First-principles data

r2SCAN+rVV10 predicts that Ti3PtN (Cmcm) has a density of 8.63 g/cm³, an energy above competing phases of 39 meV/atom, a cohesive energy of 6.48 eV/atom and a states at Fermi level of 0.64 per eV per atom. r²SCAN gives Al2WO6 (P42/mnm) a density of 6.40 g/cm³, an energy above competing phases of 13 meV/atom and a cohesive energy of 6.43 eV/atom. DFT-LDA predicts that Hg2SeS (P-4m2) has a density of 8.13 g/cm³, an energy above competing phases of 5 meV/atom and a states at Fermi level of 0.01 per eV per atom. r2SCAN+U gives Zr2MoO6 (P-1) a density of 6.08 g/cm³ and an energy above competing phases of 74 meV/atom. r2SCAN+rVV10 gives TlYSe2 (R-3m) a density of 6.56 g/cm³, an energy above competing phases of -57 meV/atom and a cohesive energy of 4.63 eV/atom. Measurements on TlYSe2 (monoclinic) find a density of 6.34 g/cm³ (X-ray). r2SCAN+rVV10 predicts that Ag2HgSiSe2S2 (P1) has a density of 5.95 g/cm³, an energy above competing phases of 36 meV/atom and a cohesive energy of 3.29 eV/atom. r²SCAN predicts that Ag5Ga (C2/m) has a density of 9.88 g/cm³, an energy above competing phases of 15 meV/atom, a cohesive energy of 2.86 eV/atom and a states at Fermi level of 0.28 per eV per atom. r²SCAN predicts that Cu3AsSe2S2 (C2) has a density of 5.14 g/cm³, an energy above competing phases of 24 meV/atom, a cohesive energy of 3.42 eV/atom and a states at Fermi level of 0.14 per eV per atom. r²SCAN predicts that Fe5B2 (C2/c) has a density of 7.31 g/cm³, an energy above competing phases of 63 meV/atom, a cohesive energy of 5.25 eV/atom and a states at Fermi level of 0.46 per eV per atom. HSE gives Sc2GaTe (Cmcm) a density of 5.31 g/cm³ and an energy above competing phases of 1 meV/atom. r2SCAN+rVV10 gives Mg5SeS4 (R-3m) a density of 3.03 g/cm³, an energy above competing phases of 8 meV/atom and a cohesive energy of 4.05 eV/atom. r²SCAN gives CuInSeS (Cc) a density of 5.27 g/cm³, an energy above competing phases of 2 meV/atom and a cohesive energy of 3.54 eV/atom. r²SCAN predicts that Zr2Co2Pb (P4/mbm) (spin-paired calculation) has a density of 9.78 g/cm³, a cohesive energy of 4.88 eV/atom and a states at Fermi level of 0.621 per eV per atom. r2SCAN+rVV10 predicts that Na2Mg3F8 (Cmcm) has a density of 3.04 g/cm³, an energy above competing phases of 58 meV/atom and a cohesive energy of 4.70 eV/atom. r²SCAN gives NiTa8C4S8 (P-3m1) a density of 9.18 g/cm³, an energy above competing phases of 38 meV/atom, a cohesive energy of 6.82 eV/atom and a states at Fermi level of 0.26 per eV per atom. r2SCAN+rVV10 gives ReO3-type AlF3 a density of 3.02 g/cm³, an energy above competing phases of 18 meV/atom and a cohesive energy of 5.49 eV/atom. When AlF3 (R-3c) is measured, the cohesive energy is 2067.5 kJ/mol (298 K, enthalpy of atomisation at 298.15 K). When AlF3 (trigonal, R-3c) is measured, the density is 3.1 g/cm³. r²SCAN gives Ca6GeO8 (Fm-3m) a density of 3.53 g/cm³, an energy above competing phases of 71 meV/atom and a cohesive energy of 5.56 eV/atom. r2SCAN+rVV10 predicts that K2Dy4Cu4S9 (C2/m) has a density of 5.35 g/cm³ and an energy above competing phases of 1 meV/atom. r2SCAN+rVV10 gives TaNi5 (Cmmm) a density of 11.56 g/cm³, an energy above competing phases of 29 meV/atom, a cohesive energy of 5.66 eV/atom and a states at Fermi level of 0.72 per eV per atom. r²SCAN gives Ca2V2O7 (C2/m) a density of 3.02 g/cm³, an energy above competing phases of -47 meV/atom and a cohesive energy of 6.05 eV/atom. r2SCAN+U predicts that CrTiO3(OH) (Pmc21) has a density of 4.04 g/cm³ and an energy above competing phases of 15 meV/atom. rev-vdW-DF2 predicts that CaCuSb (P63/mmc) has a density of 5.42 g/cm³, an energy above competing phases of -66 meV/atom and a states at Fermi level of 0.05 per eV per atom. r²SCAN predicts that ThOTe (P4/nmm) has a density of 8.52 g/cm³, an energy above competing phases of -92 meV/atom and a cohesive energy of 6.58 eV/atom. When it is measured, the density is 9.72 g/cm³ (PbFCl type, X-ray density, X-ray diffraction). r²SCAN gives LaAlGe2 (P-3m1) a density of 5.60 g/cm³, an energy above competing phases of 5 meV/atom, a cohesive energy of 4.45 eV/atom and a states at Fermi level of 0.38 per eV per atom.